{"formula": "α-aluminum(III) oxide", "sg": "R3̄c, #167", "case": "N at the O position, charge 0, spin 1/2, about C2 symmetry, nucleus: Al with 5 O at 1.86 to 2.00 Å and 1 N at 1.89 Å, 1.89 Å from the atom with the most spin, mean of 2 alike", "xc": "HSE", "²⁷Al nuclear quadrupole coupling constant (NQCC) [MHz]": -5.78, "asymmetry of the EFG tensor": 0.42, "spin-up minus spin-down electron count in the atom's Voronoi cell [electrons]": 0.003, "site-projected net spin of s character (PAW sphere) [electrons]": -0.002, "site-projected net spin of p character (PAW sphere) [electrons]": -0.003, "atomic d spin population ρ_d (PAW sphere) [electrons]": 0.002}
{"formula": "bare Ru(0001) slab", "case": "reaction HfCp(NMe2)3 → Hf(C5H5)(NMe2)2* + NMe2* (HfCp(NMe2)3 = (cyclopentadienyl)tris(dimethylamido)hafnium) at a full inhibitor layer of 1,2,4-triazole (bound by triazole → C2H3N3*; 3.8 per nm²), less one molecule per cell,, 1.57 nm² supercell", "xc": "optB88-vdW//r2SCAN+rVV10", "remark": "not checked against measurements; an unconfirmed saddle", "transition-state energy referenced to the reactants at infinite separation [eV]": -0.02, "barrier height measured from the adsorbed state [eV]": 1.28, "ΔE_TS = E_TS(with inhibitor) − E_TS(without inhibitor), best site on each surface [eV]": 1.68}
{"formula": "isolated P⁰–Rh⁰ atom pair", "case": "lowest-energy electronic solution found, classical scattering integral over the repulsive part of the pair potential, energy as E_CM", "xc": "scalar-relativistic Hartree-Fock", "remark": "not checked against measurements", "momentum-transport cross section for collisions at 100 eV [Å²]": 3.64, "momentum-transport cross section for collisions at 300 eV [Å²]": 2.30, "momentum-transport cross section for collisions at 1000 eV [Å²]": 1.18, "momentum-transport cross section for collisions at 3000 eV [Å²]": 0.568}
{"formula": "P impurity at the Σ5 (210)[001] symmetric tilt grain boundary in face-centered cubic Cu", "case": "one impurity atom per 0.86 nm²", "xc": "GGA-PBEsol", "remark": "the same calculation in r2SCAN missed its lab check", "E_seg at the most favorable segregation site, relative to a substitutional site in bulk Cu (negative if bound) [eV]": -0.86}